Simulation summary

At the LDA level, neutral interstitial O in MoTaSe4 (space group P-6m2) (cell size N_atoms = 24) shows a density of states within about 0.4 eV of the Fermi level of 0.222 states/eV per atom. According to r²SCAN, a neutral Nb vacancy in TiNbC2 (space group R-3m) (28-atom cell) has a density of states within about 0.4 eV of the Fermi level of 0.242 states/eV per atom. At the PBEsol level, a neutral Mg-on-Y antisite (next to 12 Y) in YMg (space group P-6m2) (cell size N_atoms = 24) shows a density of states within about 0.4 eV of the Fermi level of 1.046 states/eV per atom. According to PBEsol, Pd-site Cu (14-fold site) in Pd2WTiSi4 (space group P4/mmm) (site fraction 1/8) has a density of states within about 0.4 eV of the Fermi level of 0.462 states/eV per atom.